Calculated properties

| Formula | Case | Theory | Remark | ZPE correction to the forward barrier (H) [eV] | Zero-point vibrational energy (ZPVE) correction to the forward barrier height, deuterium case [eV] | Zero-point energy correction to the reverse barrier for hydrogen [eV] | Zero-point contribution to the barrier of the back reaction with deuterium [eV] | Zero-point vibrational energy (ZPVE) correction to the energy of reaction, with H [eV] | Change in reaction energy due to zero-point energy, deuterated [eV] |
|---|---|---|---|---|---|---|---|---|---|
| silicon dangling bond with three oxygen back bonds near the interface between SiO2 and Si(001) (model 4) | 3.3 Å into the amorphous SiO2 from interface 1, total charge 0, reaction: Si• + HF → Si-F + H | r²SCAN | one path at one site in one model; the released atom ends up bonded, not free; the reactants have a lower arrangement; only H's modes are counted, with one too many at the saddle; not checked against measurements | -0.063 | -0.045 | -0.075 | -0.053 | 0.012 | 0.009 |